Calculated properties

BeNaAgSnSe4 [I-4] was studied in r²SCAN, where its mean atomic volume equals 25.2 Å3/atom.
a (110)-oriented HgZnO2 surface [I-42d] (7.0 Å thick) was studied in vdW-DF3-opt1, where its CBM depth below vacuum equals 5.12 eV.
TiMnCoGe [F-43m] was studied in HSE03, where its calculated direct gap Eg,dir equals 1.290 eV.
A Sb dopant on a Zn site (Sb_Zn) in ZnCdTe2 [R3m] (1 in every 7 substituted) was studied in vdW-DF-cx (remark: doubtful: it includes the strain energy of another functional's geometry), where its substitutional energy equals 1.93 eV.
L12 Pt3Ag was studied in r2SCAN+D3(BJ)-ATM, where its density of states within about 0.4 eV of the Fermi energy equals 0.822 states/eV per atom.
a (100)-oriented Li4CuNBr2 surface [Immm] (3.6 Å thick) was studied in HSE (remark: doubtful: it includes the strain energy of another functional's geometry), where its surface formation energy equals 0.56 J/m2.
a (110)-oriented TaRh5Ga4 surface [P4/mmm] (4.1 Å thick) was studied in HSE, where its density of states within about 0.2 eV of the Fermi energy equals 0.255 states/eV per atom.
HfU3N4 [Pm-3m] was studied in GGA-PBEsol, where its bulk modulus equals 254 GPa.